Computed values

Compound  Symmetry  Functional  V/N [Å3/atom]
RbKHgP  P6₃mc  PET-OMat-S (machine-learned potential)  32.8